Computed values

hydroxylated α-cristobalite SiO2(101) with 4.9 single silanols per nm², reaction O-H* + Ni(dmap)2 → O-Ni(dmap)* + Hdmap (first ligand exchange; dmap = 1-dimethylamino-2-propoxo), 1.63 nm² cell
functional: r2SCAN+rVV10
Bader partial charge of the reacting hydrogen atom at the transition state: 0.63 e
Bader partial charge of the reacting nickel atom at the transition state: 1.23 e
Bader partial charge of the reacting nitrogen atom at the transition state: -1.04 e